At the r²SCAN+U level, CoP₂O₇ in P-1, no. 2 shows a bulk modulus of 28 GPa. At the r²SCAN+rVV10 level, Cs₂NiP₂S₆ in P2₁/c, no. 14 shows a bulk modulus of 22 GPa. At the r2SCAN level, TiVSn₄ in I4/mcm, no. 140 shows a bulk modulus of 80 GPa. According to r2SCAN, Ca3MgPd2 in Immm has a bulk modulus of 43 GPa. According to r²SCAN+rVV10, Sr₂ScO₃Br in P4/nmm, no. 129 has a bulk modulus of 64 GPa. At the r2SCAN level, Sc₄GeP₂ in Cmcm, no. 63 shows a bulk modulus of 89 GPa. In the lab, CsNO3 (P31) shows a bulk modulus of 19.2 GPa. At the r2SCAN level, phase II CsNO₃ shows a bulk modulus of 21 GPa. At the r2SCAN level, La5SnGe2 in I4/mcm shows a bulk modulus of 46 GPa. At the r2SCAN level, LaMg₅ in P6/mmm, no. 191 shows a bulk modulus of 39 GPa. According to r2SCAN, SrMgAl in C2/m, no. 12 has a bulk modulus of 32 GPa. According to r2SCAN, V₂Mn₃Si in Cmmm, no. 65 has a bulk modulus of 103 GPa. According to r²SCAN+rVV10, AuN₂Te in P-1, no. 2 has a bulk modulus of 11 GPa.